formula & space group & system & theory & remark & result \\
\hline
ordered AlP0.25As0.5Sb0.25 & #25 & on the lattice of Ga4PAs2Sb & DFT (PBEsol) & - & minimum optical phonon frequency ω_min at the Γ point (imaginary modes negative) 60.19 1/cm \\
HfSiO4 (hafnium silicate) & #65 & -1.2% biaxial strain in the (001) plane & PET-MAD-S 1.6 (machine-learned potential) & - & minimum optical phonon frequency ω_min at the Γ point (imaginary modes negative) 140.2 1/cm \\
ordered W0.5Mo0.5Se2 & - & sheet, +2.25% uniaxial strain in its plane, at right angles to a shortest lattice vector, other dimensions held & MACE-MPA-0 (machine-learned potential) & - & minimum optical phonon frequency ω_min at the Γ point (imaginary modes negative) 97.76 1/cm \\
MnCoSSe & P-6m2 & - & MACE-MPA-0 (machine-learned potential) & - & minimum optical phonon frequency ω_min at the Γ point (imaginary modes negative) -42.54 1/cm \\
ScTaO4 (scandium tantalate) & #115 & - & SevenNet-l3i5 (machine-learned potential) & - & minimum optical phonon frequency ω_min at the Γ point (imaginary modes negative) -148.2 1/cm \\
rosiaite-type calcium metaantimonate & - & - & r2SCAN meta-GGA & - & minimum optical phonon frequency ω_min at the Γ point (imaginary modes negative) 141.8 1/cm; direction-averaged optical dielectric constant 3.358; polarization-averaged long-wavelength refractive index 1.833; birefringence Δn (ne − no) -0.179 \\
CGa2S & #156 & +3.6% biaxial strain in the (10-10) plane & PET-MAD-S 1.6 (machine-learned potential) & - & minimum optical phonon frequency ω_min at the Γ point (imaginary modes negative) 109.9 1/cm \\
CaIPSr & #123 & - & PET-MAD-S 1.6 (machine-learned potential) & - & minimum optical phonon frequency ω_min at the Γ point (imaginary modes negative) -73.16 1/cm \\
ordered Zn0.5Cd0.5Ga0.5Al1.5O4 & #160 & -1.5% biaxial strain in the (0001) plane & MACE-MPA-0 (machine-learned potential) & - & minimum optical phonon frequency ω_min at the Γ point (imaginary modes negative) 147.7 1/cm \\
Al2BaO6Ti & #155 & - & rigid-ion Morse (force field) & - & minimum optical phonon frequency ω_min at the Γ point (imaginary modes negative) -202.6 1/cm \\
AgAl3 & #221 & - & DFT (PBE) & - & minimum optical phonon frequency ω_min at the Γ point (imaginary modes negative) 90.02 1/cm \\
ZnSiN2 & R3m & - & MACE-MPA-0+D3(BJ) (machine-learned potential) & - & minimum optical phonon frequency ω_min at the Γ point (imaginary modes negative) 152.4 1/cm \\
HgSe & P3221 & - & DFT (PBE) & - & minimum optical phonon frequency ω_min at the Γ point (imaginary modes negative) 25.02 1/cm \\
Ba2O6PbSn & #225 & - & RPBE & - & minimum optical phonon frequency ω_min at the Γ point (imaginary modes negative) -169.6 1/cm \\
Co3GeSi2Ti3 & #174 & - & MACE-MPA-0 (machine-learned potential) & - & minimum optical phonon frequency ω_min at the Γ point (imaginary modes negative) 96.62 1/cm \\
wurtzite Si0.5Ge0.5 & #186 & -1% uniaxial strain along [1-100] & Tersoff (force field) & - & minimum optical phonon frequency ω_min at the Γ point (imaginary modes negative) 126.5 1/cm \\
Hf2N6Nb3V & #156 & - & MACE-MPA-0 (machine-learned potential) & - & minimum optical phonon frequency ω_min at the Γ point (imaginary modes negative) 59.98 1/cm \\
Cs2YAsSe & P-6m2 & +2.4% uniaxial strain along [11-20] & PET-OMat-S (machine-learned potential) & doubtful: it relaxed to a cell whose proportions differ from the given one's by over 8% & minimum optical phonon frequency ω_min at the Γ point (imaginary modes negative) -55.07 1/cm \\
Cu2GaAlO4 & P-3m1 & - & DFT (PBE) & - & minimum optical phonon frequency ω_min at the Γ point (imaginary modes negative) 61.00 1/cm; direction-averaged optical dielectric constant 5.643; polarization-averaged long-wavelength refractive index 2.375 \\
CdZnTe2 & R3m & +2% biaxial strain in the (0001) plane & bond-order (force field) & - & minimum optical phonon frequency ω_min at the Γ point (imaginary modes negative) 62.66 1/cm \\
N2NbSY & #187 & +1% uniaxial strain along [0001] & DFT (PBE) & - & minimum optical phonon frequency ω_min at the Γ point (imaginary modes negative) 66.96 1/cm \\
CuAu-I ordered InGaAs2 & P-4m2 & - & r2SCAN meta-GGA & - & minimum optical phonon frequency ω_min at the Γ point (imaginary modes negative) 62.17 1/cm \\
ordered Ta0.5Nb0.5N & #156 & - & PET-OMat-S (machine-learned potential) & - & minimum optical phonon frequency ω_min at the Γ point (imaginary modes negative) 77.59 1/cm \\
NiAs-type titanium arsenide & - & +1.6% biaxial strain in the (0001) plane, other dimensions held & DFT (PBEsol) & - & minimum optical phonon frequency ω_min at the Γ point (imaginary modes negative) 183.0 1/cm \\